Computed values

Compound	Space group	Theory	Result
Li6NiFe(CO3)2(PO4)2	Pm	r2SCAN+U	energy above the convex hull 52 meV/atom; crystallographic density Dx 2.96 g cm⁻³
Cl2H8MnN4	#12	r2SCAN+rVV10	average Bader volume of Mn 10.8 Å³; average Bader volume of N 11.8 Å³; average Bader volume of H 3.2 Å³; average Bader volume of Cl 30.3 Å³